Simulation summary

When ordered AgBiSe0.5S2.5 (Cm) (at 3 GPa) is calculated with r2SCAN meta-GGA, the volume is 23.9 Å3/atom.